{"compound": "YCuP2", "space_group": "I-4m2", "method": "HSE06", "density of states N(E) averaged over approximately E_F ± 0.2 eV [states/eV per atom]": 0.172, "average electron speed at the Fermi level [10⁵ m/s]": 5.676}
{"compound": "tetragonal PtNiCuAl₃", "space_group": "P4mm, tetragonal", "method": "HSE06", "bulk modulus K [GPa]": 160}
{"compound": "cubic ordered Sc₀.₂₅In₀.₇₅N", "space_group": "P4̄3m, cubic", "method": "r2SCAN", "remark": "without LO-TO splitting", "top zone-centre optical mode [cm^-1]": 618}
{"compound": "ZnGaAsS", "space_group": "R3m", "system": "+2.25% biaxial strain in the (0001) plane, other dimensions held", "method": "r2SCAN", "mean nearest-neighbour distance [Å]": 2.404, "minimum distance from As to its nearest neighbors [Å]": 2.445, "longest As–X distance (X = first-shell neighbor) [Å]": 2.447}